formula, symmetry, method, result
In2NpCl6, P42/mnm, r2SCAN+U, largest spin moment within a sphere 2.90 μB; best other order less best altermagnet -0.4 meV per magnetic atom
CoP4O12, P21, r2SCAN+U, largest spin moment within a sphere 3.09 μB; best other order less best altermagnet -14 meV per magnetic atom
IrBi2CaO8, Cmmm, DFT-r2SCAN, largest spin moment within a sphere 0.71 μB
PtPdAgO4, Imma, DFT-r2SCAN, largest spin moment within a sphere 0.51 μB; best other order less best altermagnet -12 meV per magnetic atom
RuVP, P-62m, DFT-r2SCAN, largest spin moment within a sphere 1.67 μB
KCu4MgV3O13, P21/m, r2SCAN+U, largest spin moment within a sphere 0.71 μB; best other order less best altermagnet -3.2 meV per magnetic atom
MnScSb2, P4/nmm, DFT-r2SCAN, largest spin moment within a sphere 4.09 μB
EuY3P4O16, Cm, DFT-r2SCAN, largest spin moment within a sphere 5.92 μB
U2PaTl3Te6, C2/m, r2SCAN+rVV10, largest spin moment within a sphere 2.76 μB
PdAsO4, C2/c, DFT-r2SCAN, largest spin moment within a sphere 0.45 μB; best other order less best altermagnet -2.5 meV per magnetic atom
FeCrYSi2, I-4m2, DFT-r2SCAN, largest spin moment within a sphere 2.14 μB
beta-MnTe2O5, -, r2SCAN+U, largest spin moment within a sphere 4.25 μB; mean spin splitting in the top 1 eV of filled states 0.040 eV; mean spin splitting in the bottom 1 eV of empty states 0.023 eV; best other order less best altermagnet 0.2 meV per magnetic atom